Computed values

Formula	Symmetry	Case	Theory	Remark	Result	experimental value
Bi2FeAlO6	R3	uniaxial [0001] strain of +3%	PBE	doubtful	directionally averaged hole effective mass (harmonic mean) 5.479 m_e	-
GeC	R-3m	-	LDA	-	mean atomic volume 12.1 Å3/atom	-
CoNiSi4	R-3m	uniaxial [11-20] strain of -0.75%	r2SCAN	-	electronic density of states at the Fermi level N(E_F) 0.179 states/eV per atom	-
CuInO2	R3m	-	MACE-MPA-0 (machine-learned potential)	-	formation energy -1.02 eV per atom	-
CoAg2Cu	Pmm2	-3% biaxial strain in the (001) plane	PBEsol	doubtful	average Fermi velocity 2.845 10⁵ m/s	-
TiMo2SnS8	C2/m	uniaxial [100] strain of +2.25%	PBE	-	N(E) within ~0.4 eV of E_F 0.479 states/eV per atom	-
Bi2RuFeO6	R3	under biaxial strain of -1.6% in the (0001) plane	PBE	-	mean atomic volume 12.7 Å3/atom	-
HgZnSe2	P3m1	-	MACE-MPA-0+D3(BJ) (machine-learned potential)	-	Voigt–Reuss–Hill shear modulus 14.70 GPa; E_Hill 40.37 GPa; C11 75.49 GPa; C12 39.63 GPa; C13 37.97 GPa; C33 99.49 GPa	-
PbGeSeTe	P4/mmm	lattice parameters set to SnGeSeTe values	PBEsol	-	calculated E_g 0.00 eV	-
ScInGaN3	C2/c	-	PBE	-	directionally averaged hole effective mass (harmonic mean) 0.860 m_e; Voigt–Reuss–Hill shear modulus 103.2 GPa; E_Hill 260.2 GPa; highest Γ-point phonon frequency of the simulation cell 603.5 cm^-1; E − E(Imm2 ordering) -0.338 meV atom⁻¹	-
NaAs	P4/mmm	lattice parameters set to NaSb values	LDA+SOC	-	N(E) within ~0.2 eV of E_F 0.452 states/eV per atom; average Fermi velocity 7.878 10⁵ m/s	-
Cr6C5	C2/m	-	PET-OMat-S (machine-learned potential)	-	Voigt–Reuss–Hill shear modulus 141.6 GPa; E_Hill 345.4 GPa; Poisson's ratio (Hill) 0.220; longitudinal sound speed in the polycrystalline material 8.073 km s⁻¹; v_t (polycrystal) 4.836 km s⁻¹; θ_D^el 758.1 K	-
MnFePtCo5	Pmmm	-	MACE-MPA-0 (machine-learned potential)	-	Voigt–Reuss–Hill shear modulus 83.22 GPa; E_Hill 216.3 GPa; Poisson's ratio (Hill) 0.300; longitudinal sound speed in the polycrystalline material 5.316 km s⁻¹; v_t (polycrystal) 2.842 km s⁻¹; θ_D^el 411.7 K	-
Cd4SSe3	Cm	-	PBEsol	-	lattice constant a 15.70 Å; lattice parameter b 4.252 Å; lattice parameter c 7.359 Å; density 5.499 g cm⁻³; mean nearest-neighbor separation 2.577 Å; β (conventional cell) 117.9 °	-
SnZnSe2	R-3m	-	rev-vdW-DF2	-	density 5.172 g cm⁻³; mean nearest-neighbor separation 2.610 Å; lattice constant a 4.013 Å; lattice parameter c 47.25 Å; d_avg (Se site to first-shell neighbours) 3.075 Å	-
rutile MnF2	-	+3.6% biaxial strain in (001), no Poisson relaxation	SCAN	not the ground state	largest local magnetic moment (spin contribution) 4.543 μB	unstrained MnF2 (rutile, P42/mnm): ordered moment = 4.98 μB (for Mn, extrapolated to 0 K)